DFT (PBE) predicts that scheelite-type SrWO₄ (pressurized to 6 GPa) has a change in cell volume of -7.610 %.